Relaxed structures from a DFT study of Fe on Ga's site at the Ga core of the 90° Shockley partial in GaSb (F-43m)

They can include metastable forms and reference structures, such as a clean host or a free molecule. Learned potentials proposed many of the starting structures, and made any amorphous part.

The defect in the dipole's cell (FeGa287Sb288, charge +1, net moment 4 μB), relaxed in r2SCAN:
576
Lattice="21.2393 -21.3152 0.0118 23.7565 21.3152 -0.032 0 0 17.3492" pbc="T T T"
Ga 19.487 -13.749 0.008
Sb 11.882 -11.103 0.018
Sb 19.445 -11.087 0.008
Ga 21.955 -10.205 0.004
Sb 29.427 -7.56 -0.003
Sb 21.983 -7.545 0.009
Ga 24.49 -6.656 0.004
Ga 31.918 -6.698 0.019
Ga 9.306 -6.644 0.014
Ga 16.978 -6.643 -0.001
Sb 9.222 -3.976 0.023
Sb 24.605 -3.995 0.005
Sb 31.966 -4.048 0.017
Ga 4.167 -3.099 0.007
Ga 19.644 -3.105 0.001
Ga 27.115 -3.097 -0.004
Sb 19.976 -0.455 -0.004
Sb 3.876 -0.434 0.021
Sb 8.275 3.116 0.001
Sb 22.845 3.103 0.001
Sb 38.356 3.063 0
Sb 15.528 3.239 0.026
Ga 25.372 4.01 -0.003
Ga 40.853 4.019 -0.018
Ga 18.004 4.065 0.015
Sb 33.097 6.6 0.021
Sb 18.069 6.696 0.013
Sb 25.496 6.667 -0.001
Ga 28.019 7.544 0
Ga 35.629 7.517 -0.009
Ga 13.135 7.572 -0.009
Ga 20.554 7.571 0.002
Sb 13.127 10.196 -0.01
Sb 20.579 10.217 0.003
Sb 28.062 10.209 -0.004
Ga 15.613 11.055 0.03
Ga 23.066 11.114 -0.008
Ga 30.58 11.089 0.008
Sb 23.032 13.77 -0.014
Sb 30.556 13.76 -0.008
Ga 18.059 14.578 -0.016
Ga 25.525 14.662 -0.018
Sb 25.425 17.322 -0.028
Ga 20.409 18.184 -0.023
Ga 8.607 0.449 0.145
Ga 33.073 3.906 0.068
Sb 15.586 13.689 0.069
Ga 34.467 -3.259 0.188
Ga 14.948 0.683 0.365
Sb 34.988 -0.679 0.694
Ga 12.691 0.687 1.42
Sb 37.631 -0.655 1.912
Sb 13.244 -3.88 2.026
Ga 13.178 -6.567 2.103
Sb 31.096 -0.497 2.123
Ga 26.264 0.46 2.094
Ga 42.543 0.474 2.113
Sb 11.884 3.173 2.051
Ga 7.024 4.065 2.13
Ga 9.412 7.608 2.112
Sb 21.663 17.294 2.143
Ga 24.133 18.199 2.136
Sb 23.818 20.861 2.113
Sb 18.4 -18.192 2.167
Ga 20.891 -17.294 2.168
Sb 20.759 -14.641 2.169
Sb 28.19 -14.615 2.154
Ga 15.66 -13.795 2.175
Ga 23.251 -13.755 2.165
Sb 15.652 -11.106 2.168
Sb 23.203 -11.1 2.168
Sb 30.626 -11.084 2.151
Ga 33.127 -10.277 2.166
Ga 10.623 -10.174 2.191
Ga 18.176 -10.206 2.178
Ga 25.693 -10.207 2.167
Sb 33.115 -7.654 2.169
Sb 25.714 -7.554 2.17
Sb 10.638 -7.477 2.179
Sb 18.208 -7.532 2.186
Ga 20.737 -6.656 2.179
Ga 28.206 -6.67 2.163
Sb 5.457 -3.977 2.188
Sb 20.856 -3.992 2.185
Sb 28.297 -4.014 2.166
Ga 38.007 -3.269 2.165
Ga 30.793 -3.154 2.189
Ga 23.384 -3.095 2.17
Ga 7.962 -3.036 2.229
Ga 15.867 -3.048 2.152
Sb 23.709 -0.444 2.151
Ga 18.903 0.45 2.213
Ga 5.075 0.459 2.237
Sb 4.596 3.101 2.165
Sb 19.151 3.104 2.184
Sb 26.629 3.105 2.154
Ga 36.939 3.857 2.163
Ga 21.646 4.003 2.176
Ga 29.202 3.965 2.16
Ga 14.295 4.163 2.152
Sb 29.292 6.639 2.161
Sb 36.887 6.565 2.152
Sb 21.763 6.658 2.171
Sb 14.359 6.77 2.18
Ga 31.839 7.499 2.203
Ga 16.853 7.571 2.182
Ga 24.261 7.563 2.168
Sb 16.86 10.202 2.193
Sb 24.304 10.221 2.165
Sb 31.868 10.194 2.175
Ga 19.336 11.094 2.172
Ga 26.809 11.113 2.162
Sb 19.297 13.74 2.168
Sb 26.788 13.776 2.156
Ga 21.771 14.641 2.156
Ga 29.295 14.674 2.163
Ga 35.59 -6.81 2.278
Sb 16.414 -0.433 2.257
Sb 34.288 3.008 2.29
Sb 35.562 -4.18 2.377
Sb 7.649 -0.375 2.436
Ga 33.545 0.444 2.61
Sb 12.691 -0.389 3.91
Ga 12.078 -2.984 4.234
Sb 41.251 -0.46 4.225
Ga 29.859 0.447 4.243
Ga 38.67 0.453 4.191
Ga 10.67 4.125 4.238
Sb 22.129 -18.203 4.342
Ga 24.6 -17.299 4.343
Sb 24.481 -14.652 4.338
Sb 16.976 -14.649 4.338
Ga 19.488 -13.759 4.337
Ga 26.955 -13.761 4.336
Sb 19.448 -11.097 4.34
Sb 26.906 -11.117 4.336
Ga 14.396 -10.167 4.331
Ga 21.957 -10.213 4.338
Ga 29.385 -10.242 4.324
Sb 21.985 -7.553 4.341
Sb 29.379 -7.612 4.333
Sb 14.414 -7.474 4.31
Ga 31.88 -6.844 4.336
Ga 24.489 -6.659 4.338
Sb 31.879 -4.229 4.332
Sb 24.6 -4.001 4.336
Ga 4.112 -3.124 4.341
Ga 27.105 -3.106 4.331
Sb 3.742 -0.466 4.325
Sb 27.366 -0.452 4.308
Ga 1.242 0.46 4.312
Sb 15.44 3.103 4.289
Sb 22.866 3.104 4.34
Sb 38.329 3.095 4.313
Sb 8.209 3.235 4.322
Ga 17.925 3.99 4.343
Ga 25.392 4.006 4.328
Ga 40.853 4.005 4.299
Sb 18.037 6.642 4.347
Sb 10.658 6.75 4.258
Sb 25.513 6.67 4.329
Ga 20.526 7.535 4.337
Ga 35.63 7.5 4.332
Ga 13.13 7.611 4.344
Ga 28.037 7.558 4.326
Sb 13.121 10.232 4.345
Sb 20.561 10.186 4.335
Sb 28.087 10.231 4.325
Ga 23.047 11.092 4.333
Ga 30.61 11.137 4.333
Sb 23.012 13.748 4.327
Sb 30.621 13.825 4.322
Ga 18.059 14.6 4.346
Ga 25.501 14.638 4.321
Sb 25.385 17.294 4.31
Ga 20.417 18.202 4.306
Sb 11.884 -11.115 4.351
Ga 16.958 -6.611 4.357
Ga 9.388 -6.511 4.353
Sb 39.224 -4.067 4.358
Sb 17.047 -3.939 4.373
Sb 9.416 -3.8 4.352
Ga 19.619 -3.086 4.356
Sb 19.983 -0.44 4.435
Ga 15.169 0.433 4.411
Ga 22.532 0.454 4.367
Sb 30.429 3.061 4.358
Sb 33.091 6.589 4.403
Ga 15.623 11.039 4.37
Sb 15.607 13.665 4.408
Ga 34.289 -3.285 4.542
Ga 33.054 3.893 4.465
Ga 8.796 0.671 4.673
Sb 33.797 -0.693 5.067
Ga 11.069 0.658 5.687
Sb 31.144 -0.669 6.262
Sb 37.678 -0.502 6.425
Ga 42.495 0.457 6.411
Sb 11.822 3.142 6.375
Ga 9.424 7.589 6.44
Sb 23.799 20.866 6.448
Sb 18.367 -18.203 6.508
Ga 20.864 -17.305 6.511
Sb 20.742 -14.649 6.513
Sb 28.189 -14.61 6.517
Ga 23.237 -13.764 6.511
Ga 15.709 -13.744 6.508
Sb 15.676 -11.072 6.497
Sb 23.19 -11.109 6.512
Sb 30.631 -11.093 6.488
Ga 10.623 -10.179 6.518
Ga 18.197 -10.196 6.509
Ga 25.68 -10.221 6.506
Ga 33.118 -10.243 6.523
Sb 25.696 -7.571 6.51
Sb 33.111 -7.619 6.532
Sb 10.635 -7.483 6.516
Sb 18.227 -7.532 6.51
Ga 20.751 -6.655 6.512
Ga 28.188 -6.707 6.505
Ga 13.168 -6.56 6.496
Sb 28.249 -4.064 6.507
Sb 5.427 -4.013 6.497
Sb 20.869 -3.997 6.514
Sb 13.216 -3.868 6.488
Ga 30.74 -3.27 6.481
Ga 37.968 -3.167 6.507
Ga 7.918 -3.058 6.489
Ga 23.397 -3.1 6.51
Sb 23.727 -0.451 6.534
Ga 4.846 0.452 6.523
Ga 26.24 0.477 6.503
Sb 4.594 3.114 6.496
Sb 19.123 3.092 6.515
Sb 26.609 3.119 6.509
Ga 14.305 4.011 6.47
Ga 21.634 3.988 6.505
Ga 29.162 4.002 6.498
Ga 37.047 3.986 6.521
Ga 7.035 4.072 6.512
Sb 21.755 6.648 6.505
Sb 14.332 6.659 6.489
Sb 29.277 6.665 6.505
Sb 36.955 6.653 6.498
Ga 16.818 7.53 6.515
Ga 24.258 7.545 6.498
Ga 31.815 7.538 6.539
Sb 16.844 10.17 6.535
Sb 24.299 10.204 6.498
Sb 31.859 10.218 6.511
Ga 19.327 11.06 6.504
Ga 26.804 11.091 6.494
Sb 19.3 13.705 6.499
Sb 26.774 13.753 6.487
Ga 21.764 14.642 6.493
Ga 29.278 14.644 6.483
Sb 21.657 17.3 6.482
Ga 24.127 18.204 6.478
Ga 35.599 -6.798 6.581
Sb 35.571 -4.168 6.648
Ga 15.807 -3.01 6.563
Sb 7.319 -0.444 6.557
Ga 18.67 0.453 6.596
Sb 34.524 3.061 6.633
Sb 16.071 -0.352 6.756
Ga 35.247 0.49 6.939
Sb 11.034 -0.423 8.176
Ga 38.911 0.435 8.55
Ga 30.129 0.45 8.545
Ga 10.669 4.102 8.541
Sb 14.438 -7.509 8.649
Ga 11.708 -3.008 8.552
Sb 27.541 -0.456 8.601
Sb 41.396 -0.466 8.621
Sb 8.265 3.095 8.64
Sb 30.47 3.091 8.637
Sb 10.644 6.725 8.604
Ga 13.13 7.565 8.647
Sb 25.406 17.308 8.645
Sb 22.13 -18.206 8.68
Ga 24.607 -17.307 8.678
Sb 24.492 -14.652 8.678
Sb 16.977 -14.638 8.683
Ga 19.487 -13.749 8.685
Ga 26.958 -13.724 8.676
Sb 11.883 -11.105 8.69
Sb 19.445 -11.086 8.685
Sb 26.924 -11.081 8.678
Ga 14.403 -10.191 8.671
Ga 21.954 -10.204 8.682
Ga 29.412 -10.205 8.658
Sb 29.427 -7.561 8.673
Sb 21.982 -7.545 8.686
Ga 24.49 -6.656 8.682
Ga 31.919 -6.698 8.693
Ga 9.301 -6.635 8.681
Ga 16.977 -6.643 8.683
Sb 39.212 -4.099 8.652
Sb 9.214 -3.969 8.67
Sb 17.088 -3.98 8.687
Sb 24.605 -3.995 8.683
Sb 31.967 -4.048 8.691
Ga 4.142 -3.11 8.675
Ga 19.639 -3.106 8.689
Ga 27.115 -3.097 8.673
Sb 3.767 -0.454 8.737
Sb 19.959 -0.456 8.716
Ga 8.56 0.412 8.696
Ga 1.23 0.451 8.69
Ga 22.486 0.455 8.682
Sb 22.841 3.1 8.682
Sb 38.355 3.061 8.677
Sb 15.512 3.23 8.681
Ga 33.074 3.906 8.742
Ga 25.369 4.008 8.677
Ga 40.852 4.018 8.661
Ga 17.992 4.054 8.682
Sb 33.098 6.599 8.695
Sb 18.063 6.687 8.684
Sb 25.493 6.664 8.675
Ga 28.017 7.542 8.676
Ga 35.63 7.515 8.664
Ga 20.548 7.564 8.674
Sb 13.125 10.19 8.659
Sb 20.573 10.21 8.677
Sb 28.06 10.206 8.67
Ga 15.61 11.051 8.702
Ga 23.059 11.106 8.666
Ga 30.578 11.088 8.682
Sb 15.585 13.687 8.743
Sb 23.022 13.761 8.661
Sb 30.553 13.757 8.66
Ga 18.057 14.576 8.659
Ga 25.513 14.651 8.656
Ga 20.408 18.183 8.655
Ga 34.469 -3.258 8.862
Ga 14.927 0.673 9.019
Sb 34.992 -0.679 9.367
Ga 12.606 0.705 9.953
Sb 37.631 -0.657 10.589
Sb 13.198 -3.842 10.702
Sb 11.889 3.194 10.676
Sb 18.397 -18.193 10.848
Ga 20.886 -17.293 10.849
Sb 20.757 -14.641 10.848
Sb 28.199 -14.631 10.83
Ga 23.249 -13.754 10.844
Sb 15.651 -11.107 10.846
Sb 23.203 -11.1 10.845
Sb 30.63 -11.095 10.822
Ga 33.129 -10.283 10.837
Ga 25.693 -10.205 10.848
Sb 33.115 -7.658 10.842
Sb 25.716 -7.553 10.847
Sb 10.634 -7.481 10.842
Ga 28.208 -6.672 10.839
Ga 13.163 -6.541 10.779
Sb 28.3 -4.016 10.84
Ga 38.007 -3.271 10.841
Ga 23.385 -3.096 10.849
Ga 15.826 -3.049 10.835
Sb 31.1 -0.498 10.796
Sb 23.713 -0.446 10.836
Ga 26.267 0.46 10.773
Ga 42.528 0.472 10.81
Sb 4.615 3.091 10.833
Sb 26.629 3.105 10.831
Ga 36.938 3.856 10.838
Ga 7.054 4.042 10.787
Ga 29.203 3.965 10.836
Ga 14.299 4.176 10.804
Sb 29.292 6.639 10.836
Sb 36.887 6.565 10.827
Sb 21.754 6.653 10.846
Sb 14.355 6.779 10.843
Ga 9.419 7.594 10.771
Ga 24.254 7.558 10.843
Sb 24.3 10.218 10.839
Sb 31.866 10.192 10.848
Ga 19.335 11.093 10.846
Ga 26.805 11.109 10.835
Sb 19.295 13.738 10.844
Sb 26.784 13.772 10.828
Ga 21.769 14.639 10.833
Ga 29.292 14.669 10.83
Sb 21.66 17.291 10.821
Ga 24.13 18.195 10.816
Sb 23.797 20.855 10.827
Ga 15.659 -13.796 10.852
Ga 10.623 -10.178 10.86
Ga 18.175 -10.208 10.856
Sb 18.209 -7.534 10.866
Ga 20.737 -6.658 10.857
Sb 5.447 -3.98 10.851
Sb 20.856 -3.995 10.867
Ga 30.795 -3.155 10.863
Ga 7.947 -3.035 10.86
Ga 5.086 0.444 10.877
Ga 18.82 0.45 10.919
Sb 19.127 3.1 10.86
Ga 21.631 3.997 10.853
Ga 31.839 7.497 10.877
Ga 16.853 7.572 10.852
Sb 16.858 10.202 10.866
Ga 35.59 -6.812 10.952
Sb 7.68 -0.368 11.041
Sb 16.295 -0.424 10.984
Sb 34.289 3.008 10.965
Sb 35.562 -4.182 11.051
Ga 33.548 0.443 11.283
Sb 12.35 -0.324 12.532
Ga 11.984 -2.97 12.909
Sb 41.238 -0.463 12.913
Ga 29.866 0.447 12.916
Ga 38.661 0.452 12.872
Ga 10.725 4.117 12.89
Sb 10.662 6.745 12.928
Sb 22.144 -18.202 13.015
Ga 24.619 -17.303 13.007
Sb 16.974 -14.651 13.013
Sb 24.489 -14.656 13.012
Ga 19.485 -13.761 13.014
Ga 26.966 -13.771 13.008
Sb 11.881 -11.114 13.024
Sb 19.448 -11.1 13.016
Sb 26.912 -11.124 13.011
Ga 14.391 -10.162 13.003
Ga 21.957 -10.216 13.014
Ga 29.39 -10.249 12.996
Sb 21.988 -7.557 13.016
Sb 29.381 -7.618 13.007
Sb 14.406 -7.465 12.979
Ga 31.881 -6.847 13.01
Ga 24.49 -6.659 13.013
Ga 16.953 -6.609 13.032
Ga 9.376 -6.547 13.018
Sb 31.88 -4.232 13.007
Sb 39.222 -4.07 13.035
Sb 24.605 -4.003 13.01
Sb 17.032 -3.936 13.046
Sb 9.374 -3.845 12.996
Ga 4.129 -3.12 13.013
Ga 19.608 -3.087 13.03
Ga 27.109 -3.108 13.005
Sb 3.8 -0.461 13.004
Sb 27.376 -0.454 12.98
Ga 1.279 0.464 12.998
Ga 22.516 0.454 13.039
Sb 15.401 3.121 12.966
Sb 22.858 3.102 13.014
Sb 30.431 3.061 13.032
Sb 38.325 3.095 12.99
Sb 8.276 3.173 12.974
Ga 17.908 3.985 13.022
Ga 25.387 4.004 13.002
Ga 40.849 4.005 12.976
Sb 18.025 6.64 13.023
Sb 25.509 6.668 13.003
Ga 20.519 7.532 13.013
Ga 35.629 7.501 13.007
Ga 13.136 7.607 13.016
Ga 28.033 7.554 13
Sb 13.12 10.229 13.019
Sb 20.56 10.185 13.01
Sb 28.082 10.227 12.999
Ga 15.623 11.037 13.044
Ga 23.047 11.093 13.008
Ga 30.604 11.126 13.007
Sb 23.016 13.75 13.002
Sb 30.611 13.813 12.992
Ga 18.058 14.598 13.022
Ga 25.507 14.642 12.995
Sb 25.397 17.298 12.986
Ga 20.416 18.201 12.985
Sb 19.958 -0.44 13.11
Ga 14.948 0.476 13.098
Ga 33.055 3.894 13.14
Sb 33.091 6.589 13.078
Sb 15.606 13.663 13.083
Ga 34.29 -3.287 13.217
Fe 8.862 0.642 13.194
Sb 33.798 -0.694 13.741
Ga 11.016 0.698 14.652
Sb 31.146 -0.67 14.937
Sb 13.192 -3.855 15.142
Sb 37.669 -0.504 15.102
Ga 5.015 0.47 15.145
Ga 42.506 0.46 15.085
Sb 11.819 3.201 15.09
Ga 9.437 7.583 15.119
Sb 23.82 20.868 15.122
Sb 18.372 -18.202 15.18
Ga 20.87 -17.305 15.18
Sb 20.745 -14.65 15.186
Sb 28.21 -14.63 15.18
Ga 23.241 -13.768 15.183
Ga 15.706 -13.744 15.181
Sb 15.675 -11.073 15.167
Sb 23.192 -11.112 15.185
Sb 30.635 -11.097 15.162
Ga 10.622 -10.182 15.194
Ga 18.196 -10.197 15.182
Ga 25.682 -10.222 15.176
Ga 33.121 -10.245 15.2
Sb 25.697 -7.572 15.183
Sb 33.111 -7.62 15.207
Sb 10.63 -7.486 15.191
Sb 18.228 -7.535 15.18
Ga 20.752 -6.658 15.183
Ga 28.189 -6.709 15.177
Ga 13.159 -6.553 15.163
Sb 28.25 -4.066 15.181
Sb 5.452 -3.984 15.176
Sb 20.871 -4 15.18
Ga 30.74 -3.271 15.155
Ga 37.965 -3.168 15.182
Ga 7.973 -3.081 15.167
Ga 23.399 -3.102 15.18
Ga 15.786 -3 15.23
Sb 23.737 -0.453 15.193
Sb 7.587 -0.402 15.207
Ga 26.247 0.477 15.17
Sb 4.625 3.115 15.16
Sb 19.112 3.092 15.19
Sb 26.611 3.119 15.18
Ga 7.078 4.041 15.179
Ga 14.326 4.028 15.175
Ga 21.628 3.99 15.177
Ga 29.163 4.002 15.171
Ga 37.044 3.987 15.197
Sb 14.329 6.672 15.175
Sb 21.754 6.651 15.179
Sb 29.277 6.665 15.179
Sb 36.953 6.654 15.173
Ga 16.819 7.535 15.194
Ga 24.259 7.55 15.173
Ga 31.815 7.537 15.214
Sb 16.845 10.175 15.212
Sb 24.304 10.212 15.173
Sb 31.858 10.217 15.185
Ga 19.329 11.063 15.179
Ga 26.812 11.102 15.169
Sb 19.304 13.708 15.174
Sb 26.788 13.768 15.162
Ga 21.768 14.645 15.168
Ga 29.299 14.66 15.159
Sb 21.665 17.303 15.157
Ga 24.138 18.206 15.153
Ga 35.598 -6.799 15.256
Sb 35.569 -4.169 15.323
Ga 18.622 0.456 15.252
Sb 34.522 3.061 15.308
Sb 15.991 -0.334 15.405
Ga 35.241 0.49 15.617
Sb 11.068 -0.458 17.062
Ga 30.129 0.45 17.219
Ga 38.909 0.437 17.22
Sb 22.141 -18.207 17.344
Ga 24.616 -17.31 17.347
Sb 24.498 -14.654 17.347
Ga 26.966 -13.73 17.339
Sb 26.927 -11.085 17.343
Ga 14.404 -10.194 17.339
Ga 29.413 -10.205 17.331
Sb 14.44 -7.514 17.31
Sb 39.212 -4.098 17.326
Sb 17.092 -3.98 17.34
Ga 11.732 -3.065 17.256
Sb 27.54 -0.456 17.272
Sb 41.394 -0.467 17.287
Ga 1.299 0.456 17.334
Ga 22.499 0.457 17.331
Sb 30.469 3.09 17.311
Ga 10.681 4.124 17.28
Sb 10.647 6.743 17.3
Sb 16.977 -14.637 17.354
